First-principles data

## Zn3BeTe4 [I-42m], (102) surface
r²SCAN results
surface energy: 0.3 J/m²

## Cs4HfO4 [#14]
r²SCAN results
bulk modulus: 27 GPa

## Ti3GeC2(0001) surface [#194]
r²SCAN results
surface energy: 2.4 J/m²

## Y2AgTe [#166], temperature: 300
Boltzmann equation in r2SCAN results
mean width of the phonons, as a share of their frequency, at 300 K by the Boltzmann equation in r2SCAN: 3.00 %
share of the lattice thermal conductivity that is tunnelling between modes at 300 K by the Boltzmann equation in r2SCAN: 5.71 %

## Sr3MgGeN4(001) surface [#52]
r²SCAN results
surface energy: 0.9 J/m²

## sarcopside Fe3(PO4)2 [#14]
r2SCAN+U results
remark: without LO-TO splitting
highest zone-center phonon frequency: 1135 cm⁻¹

## Al4C2SeS(10-12) surface [#156]
r²SCAN results
surface energy: 0.9 J/m²

## HfZr2N4 [#62], temperature: 300
r²SCAN results
lattice thermal conductivity in its best direction at 300 K by the Boltzmann equation in r2SCAN: 14.62 W/(m K)
mean lattice thermal conductivity with one isotope of each element at 300 K by the Boltzmann equation in r2SCAN: 8.92 W/(m K)
share of the heat-carrying phonons' scattering that is by four-phonon collisions at 300 K by the Boltzmann equation in r2SCAN: 7.8 %
free path beyond which half of the heat is carried at 300 K by the Boltzmann equation in r2SCAN: 13.0 nm
lattice thermal conductivity along a at 300 K by the Boltzmann equation in r2SCAN: 5.60 W/(m K)
lattice thermal conductivity along b at 300 K by the Boltzmann equation in r2SCAN: 14.62 W/(m K)

## Mn4Fe2Ga3 [C2/m], (001) surface
r²SCAN results
work function: 3.9 eV

## NbSb [Cmcm]
r²SCAN results
volume: 21 Å³ per atom

## Fe3GaSi2 [#191], wavelength: 413, thickness: 10
r2SCAN, from the optical spectrum results
plasma energy of the free electrons: 2.60 eV

## Ba4P2O [#61], temperature: 300
Boltzmann equation in r2SCAN+rVV10 results
mean width of the phonons, as a share of their frequency, in r2SCAN with dispersion forces at 300 K: 50.3 %